## atomic Cl adsorbed on Si-terminated NbSi2(10-12) precovered with 13.7 F per nm², 1.53 nm² cell
RPBE//rev-vdW-DF2 results
remark: the same calculation in rev-vdW-DF2 missed its lab check on clean surfaces; the surface itself rearranges; may include a further rebuilding of the surface
adsorption energy (negative if bound): -2.36 eV
change in adsorption energy from the clean surface (positive if weaker): 0.86 eV

## alpha-quartz SiO₂ (P3₂21), sodium interstitial defect paired with a hafnium atom occupying a silicon lattice site (Naᵢ–Hf_Si), spin magnetic moments of 1 and 0 μB in charge states 0 and -1, respectively
HISS results
remark: one charge is never the lowest (negative U); a lower electronic state was found; such values missed their lab check
vertical photoionization energy (electron release from charge -1): 5.54 eV
vertical emission energy if radiative (hole capture at charge -1): 3.44 eV

## In-Ga-Zn oxide (amorphous, 1:3:6 metal atomic ratio), Zn atom (neighbours O at 1.86 and 1.86 Å; H at 1.58 Å; nearest metal Zn at 2.99 Å; 1.58 Å from the defect) at an O vacancy holding one H (charge +1; as H on metal; the missing O was bonded to 1 Ga and 3 Zn; nearest metals Zn at 1.7 Å, Zn at 2.1 Å, Ga at 2.7 Å, Zn at 2.7 Å and Ga at 3.5 Å)
LAK ΔSCF on r²SCAN geometries results
remark: not checked against measurements; a learned potential made the glass; without the cell's charged background, about 0.2 eV higher per unit of positive charge
core-level Zn 2p binding-energy shift (relative to its element's mean in the defect-free film): 0.64 eV

## ZnInGaO₄ (R3m), silver atom occupying a zinc lattice site (AgZn), orientationally averaged, ordered configuration, 1×10²⁰ cm⁻³ defects in the +1 charge state, without scattering by free carriers
PBEsol (partly with r²SCAN force constants) + T-matrix and Boltzmann transport results
remark: the same calculation in r2SCAN missed its lab check on dopants that give free carriers; the defect's scattering is probably a little low; the real, disordered material conducts heat much less well
lattice thermal conductivity at 300 K (free paths limited by boundaries to 20 nm): 4.63 W/(m K)
lattice thermal conductivity at 300 K (free paths limited by boundaries to 100 nm): 7.52 W/(m K)
lattice thermal conductivity at 300 K (free paths limited by boundaries to 1000 nm): 12.1 W/(m K)

## bixbyite In₂O₃ (Ia3̄), magnesium atom occupying an indium lattice site (MgIn), at the In site with 6 O neighbors (average distance 2.19 Å), spin moment 1 μB in the 0 charge state and 0 μB in the -1 charge state, with the -1 charge state in a metastable structure
hybrid DFT (HSE06) results
remark: the same atoms are lower as another defect; such energies were too low in their lab check
vertical emission energy if radiative (electron capture at charge 0): 0.38 eV

## CoSi₂ (Fm3̄m), cleavage fracture on a (111) plane decorated with Mo_Co substitutional defects, fluorite (C1) structure, 2.05 Mo atoms/nm², i.e. 1 per 4 primitive cells of the cleavage plane, no net charge in the cell, fracture between atomic planes separated by 1.53 Å, both surfaces terminated by Si
DFT (r2SCAN) results
traction (at a rigid opening of 0.25 Å): 25.3 GPa
traction (at a rigid opening of 0.45 Å): 29.0 GPa
traction (at a rigid opening of 0.65 Å): 26.1 GPa
traction (at a rigid opening of 0.9 Å): 19.8 GPa
traction (at a rigid opening of 1.4 Å): 8.87 GPa
traction (at a rigid opening of 2.2 Å): 2.78 GPa

## a single Cu adatom on Al(111) with Pb in a quarter of its top layer
DFT (PBEsol) results
remark: the same calculation in r2SCAN+rVV10 missed its lab check on metal adatoms; the adatom is metastable, as it's lower once it enters or rearranges the surface; the added element's arrangement is assumed
adsorption energy from the free atom (negative if bound): -3.377 eV

## bare Ru(0001) surface, band of the bend of CH bonded to two C and N (mixed with the rock of CH3 bonded to C; the lower in wavenumber of 2 such; 2 modes per cell) at the reacting site after the step SiH3(NiPr2) → SiH3* + NiPr2*, 1.0 nm² supercell
DFT (PBEsol) results
remark: such values missed their lab check in r2SCAN+rVV10; the product may have lower forms
harmonic wavenumber (intensity-weighted mean): 1191 cm-1

## isolated ZnO(0001) slab of 7 cation planes built from the P6_3mc wurtzite phase, 2×2 supercell, 2 × (OH⁻ on the +P face, H⁺ on the −P face), 1 Be_Zn per 36 Å² cell in the middle layers
LDA on r²SCAN+rVV10 geometries results
remark: not checked against measurements
solution energy (taking up wurtzite BeO and giving off wurtzite ZnO): 0.864 eV per Be

## initially clean, unterminated 4H-SiC(112̄0) after adsorbing 7.5 nm⁻² of Cl, surface unit cell of 1.07 nm²
r²SCAN+rVV10 results
remark: from a provisional projection
mean ICOHP of the intact back bonds to C before the modification (surface Si bonded to 1 Cl of the added atoms): -8.54 eV
mean ICOHP of the intact back bonds to C after the modification (surface Si bonded to 1 Cl of the added atoms): -7.48 eV

## Al(iPr-amd)(C2H5) adsorbed on Al/Cu-terminated θ-CuAl2(101), iPr-amd: N,N'-diisopropylacetamidinate
rev-vdW-DF2 results
longest C-N bond length within the adsorbate: 1.51 Å

## Sn substituting for Ni at the Σ3 (111)[11̄0] symmetric tilt grain boundary in CsCl-type NiAl, solute coverage 3.52 atoms/nm²
PBEsol + Landauer transport results
remark: the same calculation in r2SCAN missed its lab check on pure metals' clean boundaries; may not be converged
specific resistance added to the clean boundary's: 0.4 fΩ m²
specific resistance: 1.08 fΩ m²
mean electron reflection probability: 53.9 %
Landauer conductance per area: 0.4996 ×10¹⁵ S/m²

## Pca2₁ ZrO₂:N (3.12% anion-site substitution, 1.56% of O sites vacant for charge compensation), in-plane lattice fixed to that of the (001)-oriented polar phase under -2% biaxial strain, own lowest-energy orientation, Zr₃₂O₆₁N₂ supercell
DFT (LDA) results
remark: not checked against measurements
shortest edge of the pseudocubic cell: 4.920 Å
middle edge of the pseudocubic cell: 5.104 Å
longest edge of the pseudocubic cell: 5.235 Å

## TaI on Si-precovered (15.7 nm⁻²), Si-terminated TaSi₂(101̄2), 1.53 nm² surface supercell
rev-vdW-DF2 results
remark: the surface itself rearranges; the layer rearranges into a lower form than its reference; the layer is metastable
shortest bond from adsorbate Ta to surface Si: 2.51 Å
shortest bond from adsorbate Ta to surface Ta: 3.15 Å
Ta-I bond length within the adsorbate: 2.71 Å

## wurtzite GaN (P6₃mc), nitrogen self-interstitial paired with a scandium atom occupying a gallium lattice site (Nᵢ–Sc_Ga), charge +1, spin 1, about Cs symmetry, nucleus: Ga with 4 N at 1.92 to 1.96 Å, 4.51 Å from the atom with the most spin, mean of 2 alike
PBEsol on HSE06 geometries results
remark: the isotropic part lacks core polarization
isotropic ⁶⁹Ga hyperfine coupling a: 9.41 MHz
axial ⁶⁹Ga hyperfine coupling b (A∥ = a + 2b): 1.24 MHz

## the reaction AlCl3* → AlCl2* + Cl* on Al/Sc-terminated Al3Sc(111) precovered with 2.5 (MeCp) per nm², 2.03 nm² cell
RPBE//rev-vdW-DF2 results
remark: the saddle has no imaginary mode on a rigid slab; the surface itself rearranges; the layer rearranges into a higher form than its reference, and a lower one may exist; may include a further rebuilding of the surface
energy of the transition state relative to the gas-phase reactant: 0.23 eV

## gas-phase reaction Hf(CH3O)(MeCp)2(CH3) + cyclo[OSiH2OSiH2OSiH2] → Hf(OSiH2OSiH2OSiH2CH3)(CH3O)(MeCp)2, second reactant: a molecular model of a siloxane ring of three Si; surface modeled: silica
PBE0-D3(BJ)//ωB97X-D3(BJ) results
remark: not checked against measurements; part of the path wasn't followed, so the barrier may be higher
transition-state enthalpy at 298 K (relative to the separated reactants, singlet path): 83.0 kJ/mol

## Ge on Ga's site with added H near the interface of Si3N4 on the polar faces of GaN, 3.2 Å inside GaN from interface 1, Si₃N₄/GaN on the (0001) Ga face
TASK results
remark: one site in one model; a metastable level in HSE06; the passivant doesn't stay bonded at the defect; its depth differs with its charge; the same calculation in HSE06 missed its lab check
transition level above valence band of GaN (+2/+1): 2.17 eV
transition level above valence band of GaN (+1/0): 1.99 eV

## (0001)-oriented wurtzite-type ZnO between Re(0001) electrodes at zero bias, 8 cation layers, hexagonal close-packed Re strained to fit the film, single ferroelectric domain
r²SCAN+rVV10 results
remark: not checked against measurements
lower principal strain of the electrode to fit the film (positive if tensile): 1.4 %
higher principal strain of the electrode to fit the film (positive if tensile): 1.4 %

## cubic GaP, phosphorus-on-gallium antisite (PGa), charge +1, Td symmetry, atom: the defect's P, with 4 P as neighbours
DFT (r2SCAN) results
remark: the cell may be too small
on-site force constant (stiffest axis, with all other atoms held): 9.36 eV/Å²
on-site force constant (middle axis, with all other atoms held): 9.28 eV/Å²
on-site force constant (softest axis, with all other atoms held): 9.14 eV/Å²

## IrSi (Pnma), bound Br–vacancy pair, with the vacancy on the Ir site,, Br neighbouring 6 Si and 1 Ir, vacancy creation included, Br from HBr precursor giving off H₂, Ir removed to its elemental phase
DFT (r2SCAN) results
remark: not checked against measurements
solution energy (without zero-point energy): 4.80 eV
solution energy (with zero-point energy): 4.81 eV

## monoclinic ZrO₂, vanadium atom occupying a zirconium lattice site, spin magnetic moments of 0 and 1 μB in charge states +1 and 0, respectively
r²SCAN + one-dimensional multiphonon theory with HSE06 coupling results
remark: the host also self-traps holes; depends on where the coupling is taken; such values missed their lab check badly, and real capture can be far faster
direct multiphonon capture cross-section at 300 K (hole capture at charge 0): 2.7e-16 cm²

## HfZrO₄ (Pc), carbon atom occupying an oxygen lattice site paired with an aluminum atom occupying a zirconium lattice site (CO–AlZr), polar orthorhombic phase, alternating Hf and Zr (001) planes, +3 charge state, 3-fold coordinated O site, C1 symmetry
PBEsol at r²SCAN's lattice results
mean distance from C to 2 O neighbours (for the defect's C): 1.303 Å
mean distance from Al to 3 O neighbours (for the defect's Al): 1.843 Å

## H-terminated Ge(111) (one H per surface Ge atom), etch step (*Ge)2GeF2 + F2(g) → (*Ge)GeF3 + *GeF (F2 breaking the Ge-Ge back bond; once the site has reacted with 1 HF), 1.25 nm² supercell
rev-vdW-DF2//r²SCAN+rVV10 results
remark: not checked against measurements; a ligand bridges two atoms, which the equation doesn't show; other bonds change too
reaction energy (from the separated reactants to the product): -4.75 eV